First-principles data

Compound  Symmetry  Case  Functional  Remark  Result
cadmoselite (CdSe)  -  La substituting for Cd  DD-RSH-CAM  -  nearest-neighbor La-Se distance (charge state +1) 2.85 angstrom; distance of the La atom from the lattice site, charge +1 0.46 angstrom
InGaZnO4  P2/m, no. 10  Au substituting for Ga, with its cations ordered, in its lowest form at each charge  DD-r²SCAN  the supercell may bias an open shell's anisotropy; not checked against measurements  dΔE_f/dε for (001) in-plane biaxial strain (positive in tension), q = +1, εF = 0 at the VBM -65 meV/%; formation energy strain slope, uniaxial tension ∥ [100], q = +1, EF − E_VBM = 0 32 meV/%
beta-Si3N4  P63/m  Ge on Si's site, in its lowest form at each charge  r2SCAN  not checked against measurements  lowest principal elastic dipole moment at charge 0 (positive sign: defect expands the lattice) 6.0 eV; median of the three elastic dipole tensor eigenvalues for the defect with charge 0 (positive when the crystal tends to expand) 6.8 eV; P1 in the 0 charge state (elastic dipole principal values ordered P1 ≥ P2 ≥ P3, positive for dilatation of the crystal) 6.8 eV
the reaction Ru(dmbd)(CO)3(g) + 15/2 O2(g) → Ru(s) + 9 CO2(g) + 5 H2(g)  -  dmbd: 2,3-dimethylbutadiene  ωB97M(2) with measured sublimation enthalpies  the same calculation in ωB97M-V missed its lab check  reaction enthalpy ΔH at T = 298 K -30.89 eV